| formula | space group | case | method | remark | result |
|---|---|---|---|---|---|
| otherwise H-terminated Ge(110) | - | band of the Ge-H stretch of GeH bonded to three Ge (one mode per cell) at the reacting site before the step SiH4(g) → SiH3* + H* (at two bonded surface atoms (bare Ge and bare Ge)), cell covering 1.4 square nanometres | r2SCAN+rVV10 | not checked against measurements; this method's intensities are noisy on Si and Ge, and weak ones by twofold or more | IR band intensity per simulation cell (electric field along the surface normal) 12 km/mol |
| LuNi | Pnma, No. 62 | structure optimized with r2SCAN, axes chosen so that a > c > b | DFT (r2SCAN) | - | ballistic-limit conductance per cross-sectional area, current crossing the (001) plane 0.390 ×10¹⁵ S/m²; ballistic-limit conductance per cross-sectional area, current crossing the (100) plane 0.555 ×10¹⁵ S/m²; ballistic-limit conductance per cross-sectional area, current crossing the (010) plane 0.638 ×10¹⁵ S/m²; ballistic-limit conductance per cross-sectional area, current crossing the (110) plane 0.651 ×10¹⁵ S/m²; ballistic-limit conductance per cross-sectional area, current crossing the (101) plane 0.464 ×10¹⁵ S/m²; ballistic-limit conductance per cross-sectional area, current crossing the (011) plane 0.555 ×10¹⁵ S/m² |
| V_O with added H near the a-HfO2/a-InGa3Zn2O8 interface | - | distance from interface 1 into the amorphous HfO2: 2.0 Å | hybrid DFT (HSE06) | one site in one model; includes a wider rearrangement of the stack; a lower structure may be missing; the passivant doesn't stay bonded at the defect; binding against interstitial H probably comes from the glass's unlike sites, not an attraction; not checked against measurements | hydrogen binding energy with respect to interstitial H 3.8 Å into amorphous HfO2 (positive = bound), Fermi level in the middle of the amorphous InGa3Zn2O8 band gap 0.51 eV |
| 2H-MoS2 | P63/mmc | interstitial Ru | hybrid DFT (HSE06) | a lower state may be missing; a further charge may be stable; this method missed its lab check | most positive stable charge state 2 e |
| monoclinic hafnium oxide | - | W_i center, charge -1, spin 1/2, about C1 symmetry, nucleus: W with 5 O at 2.11 to 2.28 Å and 2 Hf at 2.55 to 2.58 Å, part of the defect and with the most spin | hybrid DFT (HSE06) | - | N↑ − N↓ in the atom's Voronoi cell 0.722 electrons; PAW-sphere s spin population of the atom 0.062 electrons; p-projected spin magnetization within the atom's PAW sphere 0.003 electrons; d-projected spin magnetization within the atom's PAW sphere 0.622 electrons |
| LaRh2Si2 | I4/mmm, No. 139 | r2SCAN lattice parameters and atomic positions | r2SCAN + spin-orbit coupling + Boltzmann transport with a constant mean free path | the same calculation in r2SCAN missed its lab check; a component's sign depends on the scattering that is assumed | ordinary R_H at 295 K (H ∥ a, low-field limit, negative if electron-like) 2.93 ×10⁻¹⁰ m³/C; normal Hall coefficient at 295 K in a weak magnetic field parallel to c (negative for n-type conduction) -4.51 ×10⁻¹⁰ m³/C; ordinary Hall coefficient R_0 in the weak-field limit at 295 K, averaged over directions (negative for electron-like carriers) 0.453 ×10⁻¹⁰ m³/C |
| 4H-SiC | P63mc | B on C's site next to N on C's site, 4H polytype, charge +1, spin 1/2, on the hexagonal site of C and the quasi-cubic site of C, about C1 symmetry, nucleus: C with 4 Si at 1.89 to 1.91 Å, 3.07 Å from the atom with the most spin | r2SCAN on HSE06 geometries | - | N↑ − N↓ in the atom's Voronoi cell 0.098 electrons |
| alpha-germanium telluride | R3m, No. 160 | K_Ge center | r2SCAN+rVV10 | - | d_NN(K–Te) at q = -1 3.18 Å; Δr(K) from the lattice site, q = -1 0.24 Å |